Computed values

compound	symmetry	case	theory	strain normal to the (11-20) plane [%]
33R-carborundum	-	-0.5% biaxial strain in the (11-20) plane	DFT-PBEsol	0.182
cinnabar (mercuric sulfide)	-	-1.6% biaxial strain in the (11-20) plane	r2SCAN+D3(BJ)	1.153
Ir3Mo	P63/mmc	+2.4% biaxial strain in the (11-20) plane	DFT (r2SCAN)	-1.366
MoW2GeC4	P3m1	-0.5% biaxial strain in the (11-20) plane	DFT (r2SCAN)	0.574
AlInN2	P3m1	-1% biaxial strain in the (11-20) plane	DFT (r2SCAN)	0.798
CuNi2Ru	P-6m2	+1% biaxial strain in the (11-20) plane	DFT (r2SCAN)	-0.769
Zn2STe	P3m1	+2.4% biaxial strain in the (11-20) plane	hybrid DFT (HSE06)	-1.629
delafossite YCuO2	R-3m	+1% biaxial strain in the (11-20) plane	DFT (r2SCAN)	-0.814
Zn4CdS3Te2	R3m	-1.5% biaxial strain in the (11-20) plane	hybrid DFT (HSE06)	1.337
α-trisilicon tetranitride	P31c	+4.5% biaxial strain in the (11-20) plane	DFT (r2SCAN)	-2.630